{"formula": "hexagonal Sr3Ba2Si7", "sg": "P-62m", "xc": "r2SCAN meta-GGA", "mean Bader basin volume (Ba) [Å³]": 29.7, "mean Bader basin volume (Sr) [Å³]": 20.2, "mean Bader basin volume (Si) [Å³]": 28.4}